Q: What does CCSD(T)//PBE0-D3(BJ) give for the gas-phase reaction SiCpMe3 → SiMe3 + Cp (remark: not checked against measurements)?
A: The ΔH_diss(298 K) of the bond is 320.8 kJ/mol.

Q: What does ωB97M-V//PBE0-D3(BJ) give for the gas-phase reaction B(NH2)(NMe2)2 → B(NH2)(NMe2) + NMe2 (remark: not checked against measurements)?
A: The ΔH_diss(298 K) of the bond is 464.7 kJ/mol, the ΔG (298 K, 1 bar) is 404 kJ/mol, the ΔG (500 K, 1 bar) is 362 kJ/mol and the ΔG (700 K, 1 bar) is 322 kJ/mol.

Task: estimate the ωB97M-V//PBE0-D3(BJ) result for the gas-phase reaction AlCl2(NHEt) → AlCl2 + NHEt (remark: not checked against measurements).
Answer: ΔH_diss(298 K) of the bond 421.8 kJ/mol, ΔG (298 K, 1 bar) 370 kJ/mol, ΔG (500 K, 1 bar) 333 kJ/mol and ΔG (700 K, 1 bar) 296 kJ/mol

Q: What does CCSD(T)//PBE0-D3(BJ) give for the gas-phase reaction AuCl(C2Me2) → AuCl + butyne (C2Me2: 2-butyne, butyne: 2-butyne)?
A: The ΔH_diss(298 K) of the bond is 197.9 kJ/mol.